First-principles data

Crystal & Symmetry & System & Theory & Longest H–neighbour distance in the first coordination sphere [Å] & Dilatation ΔV/V [%] \\
\hline
C12H6N2O2S2 & P21/c & at 2 GPa & r2SCAN+D3(BJ) & 1.079 & -9.251 \\
monoclinic C₂H₆Hg & P2₁/c & P = 0.5 GPa & HSE06+D3 & 1.092 & -5.391 \\